DFT results

Within GW (G₀W₀@PBE), orthorhombic Ga<sub>2</sub>Al<sub>2</sub>As<sub>3</sub>P (Fmm2) is found to have a computed electronic band gap of 1.74 eV.